Calculated properties

ordered Mo<sub>0.5</sub>W<sub>2.5</sub>Ta (space group Pm) by MACE-MPA-0 (machine-learned potential) → lowest optical phonon at the zone centre (negative if imaginary) 134.7 cm⁻¹
AgCu<sub>8</sub> (space group C2/m) by EAM (force field) → lowest optical phonon at the zone centre (negative if imaginary) 99.26 cm⁻¹